Computed values

PbSiGe6C2 in Imm2, no. 44, superlattice period 1 + 1 by r2SCAN -> formation energy 0.48 eV per atom
PdPtTe2 in P-6m2, no. 187, superlattice period 2 + 2 by SevenNet-l3i5 (machine-learned potential) -> formation energy -0.31 eV per atom
NbCoSi in Pnma, no. 62 by r2SCAN -> volume 13.2 Å³ per atom
MgHfZr in P2/m, no. 10, superlattice period 1 + 1 by PET-MAD-S 1.6 (machine-learned potential) -> shear modulus (Hill average) 28.46 GPa, Young's modulus (Hill average) 74.36 GPa, Poisson's ratio (Hill average) 0.306, longitudinal speed of sound in a polycrystal 3.801 km/s, transverse speed of sound in a polycrystal 2.008 km/s, elastic Debye temperature 234.8 K